Task: estimate the DFT-r2SCAN result for SrPbZrTiO$_{6}$ (#6) (remark: doubtful: it includes the strain energy of another functional's geometry).
Answer: heat of formation -3.10 eV/atom

Q: What does revPBE+D3(BJ) give for ordered Ge$_{2.5}$Si$_{0.5}$N$_{4}$ (#82) (remark: doubtful: it includes the strain energy of another functional's geometry)?
A: The heat of formation is -0.24 eV/atom.

Task: estimate the DFT-PBEsol result for GaAlNAs (#17) (remark: doubtful: it includes the strain energy of another functional's geometry).
Answer: heat of formation -0.37 eV/atom

Task: estimate the DFT (LDA) result for the lead zinc telluride PbZnTe$_{2}$ (#186) (remark: doubtful: the gap is so narrow that the bands may be inverted).
Answer: electron effective mass 0.25 m_e

Task: estimate the DFT-PBE result for the (010) Pt2Mo-type VNi$_{2}$ surface (#71) (d$_{slab}$ = 8.8 Å) (remark: doubtful: it includes the strain energy of another functional's geometry).
Answer: surface energy γ 2.82 J/m²

Task: estimate the DFT-r2SCAN result for Ge$_{2}$Sb$_{2}$Se$_{5}$ (#164).
Answer: electron effective mass 0.16 m_e

Task: estimate the DFT-PBE result for the (110) surface of PtPdSi (F-43m) (10.1 Å film).
Answer: surface energy γ 1.23 J/m²

Task: estimate the rev-vdW-DF2 result for an isolated sheet of CrGaS$_{2}$Br$_{2}$ (#25) (1L).
Answer: E$_{vac}$ − E$_{CBM}$ 5.59 eV

Q: What does rev-vdW-DF2 give for an isolated sheet of molybdenum rhenium sulfide MoReS$_{4}$ (#51) (2 layers thick)?
A: The mean density of states in a window of roughly ±0.2 eV centred on E$_{F}$ is 0.502 states/eV per atom.

Q: What does HSE03 give for HfO2 (P42/nmc)?
A: The calculated widest DOS gap near the Fermi level E$_{F}$ is 6.042 eV and the calculated gap between the highest occupied and lowest unoccupied levels is 6.042 eV.
When HfO2 (phase not stated) is measured, the band gap is 5.8 eV (approximate value).

Q: What does r2SCAN+rVV10 give for Pd on the Zn site in lithium cadmium zinc phosphide Li$_{2}$CdZnP$_{2}$ (#160) (in-plane biaxial strain of +2%, (0001) orientation (pseudocubic {111}), 1-in-4 substitution) (remark: doubtful: it includes the strain energy of another functional's geometry)?
A: The energy of substitution is 0.87 eV.

Q: What does SevenNet-0 (machine-learned potential) give for AgAuCu2In8 (P422)?
A: The K$_{0}$ is 52 GPa.

Q: What does SevenNet-0 (machine-learned potential) give for the (111) surface of PdMg3 (Pm-3m) (4.8 Å film)?
A: The surface energy γ is 0.82 J/m².

Task: estimate the DFT-PBE result for Sb on the Zn site (site 2 of 2) in magnesium cadmium zinc telluride Mg$_{2}$CdZnTe$_{4}$ (#1) (substituted fraction x = 1/4).
Answer: lattice parameter a 8.874 angstrom, lattice constant b 8.884 angstrom, lattice parameter c 9.156 angstrom, mean distance between the dopant and its 4 nearest neighbours 3.080 angstrom and atomic volume change ΔΩ/Ω$_{0}$ 2.933 %

Q: What does DFT-PBEsol give for the (110) zincblende Si$_{0.5}$Ge$_{0.5}$ surface (#216) (slab thickness 7.9 Å, H-passivated)?
A: The surface energy γ relative to the bulk crystal and gas-phase H$_{2}$ is 0.259 J/m².

Task: estimate the RPBE+D4 result for the neutral Li interstitial in α-magnesium antimonide (supercell of 45 atoms, under magnesium-rich conditions).
Answer: ΔE$_{f}$ -0.16 eV

Q: What does PBEsol+U give for Al on the Cd site (site 2 of 4) in Cd$_{4}$ZnS$_{3}$Se$_{2}$ (#160) (8.33% Al-doped) (remark: doubtful)?
A: The net μ$_{spin}$ per cell is 0.004 Bohr magnetons and the largest single-site spin moment (m$_{max}$) is 0.000 Bohr magnetons.

Q: What does DFT-PBE give for the (11$\bar{2}$0) ordered Mg$_{0.5}$Hg$_{0.5}$O surface (#156) (d$_{slab}$ = 8.4 Å)?
A: The E$_{vac}$ − E$_{CBM}$ is 4.45 eV.

Task: estimate the DFT-PBE result for neutral antisite Al on the Cu sublattice in Cu-Al compound CuAl$_{7}$ (#166) (32-site supercell).
Answer: mean density of states in a window of roughly ±0.4 eV centred on E$_{F}$ 0.357 states/eV per atom

Task: estimate the PET-OMat-S (machine-learned potential) result for Zr$_{3}$SiC$_{4}$ (#186) (remark: doubtful: the cell and its end members may not have kept one structure).
Answer: mixing energy relative to SiC and ZrC in the P63mc structure 243.1 meV per atom

Q: What does DFT-PBEsol give for a neutral vacancy on the Ta sublattice (site 2 of 2) in Ta$_{3}$NbSi$_{4}$C$_{8}$ (#119) (32-atom cell, chemical potentials of the pure elements)?
A: The ΔE$_{f}$ is 3.18 eV.

Q: What does DFT-PBEsol give for HfNbCN (#156)?
A: The mean density of states in a window of roughly ±0.4 eV centred on E$_{F}$ is 0.195 states/eV per atom.

Q: What does PBE+D3(BJ) give for Si on the Al site (5-fold site) in La-Ag-Al compound LaAgAl$_{3}$ (#107) (substituted fraction x = 1/27) (remark: doubtful: it includes the strain energy of another functional's geometry)?
A: The energy of substitution is -0.29 eV.

Task: estimate the B3LYP result for CuAu-type In$_{0.5}$Ga$_{0.5}$As.
Answer: calculated widest DOS gap near the Fermi level E$_{F}$ 1.323 eV and calculated gap between the highest occupied and lowest unoccupied levels 1.323 eV
Measurements on In0.5Ga0.5As (alloy) find a band gap of 0.8 eV (polycrystal, 100 K, direct, n = 5e16 to 2.5e18 cm-3, photoconductivity).